DFT results

Formula; Symmetry; System; Method; Calculated band gap [eV]
Li₆S₂Se; #139; -1.5% isotropic strain within the (001) plane; HSE06; 4.00
AlO₇Si₂Y; #5; -; PBE0; 7.48